{"formula": "Si(001) surface", "case": "H-capped slab of thickness 16.3 Å", "xc": "DFT (r2SCAN)", "remark": "doubtful: it includes the strain energy of another functional's geometry", "surface formation energy with respect to the bulk and H₂ molecules [J m-2]": 0.527}
{"formula": "orthorhombic ordered Si₀.₅Ge₀.₅(100) surface", "sg": "#51", "case": "H-capped slab of thickness 9.8 Å", "xc": "DFT (r2SCAN)", "remark": "doubtful: it includes the strain energy of another functional's geometry", "surface formation energy with respect to the bulk and H₂ molecules [J m-2]": 0.238}
{"formula": "Ge(001) surface", "case": "H-capped slab of thickness 7.1 Å", "xc": "DFT (r2SCAN)", "surface formation energy with respect to the bulk and H₂ molecules [J m-2]": 0.628}
{"formula": "3C-SiC(110) surface", "case": "H-capped slab of thickness 9.2 Å", "xc": "WC", "remark": "doubtful: it includes the strain energy of another functional's geometry", "surface formation energy with respect to the bulk and H₂ molecules [J m-2]": -0.088}